[r²SCAN] LuO2 (Immm): volume = 13 Å³ per atom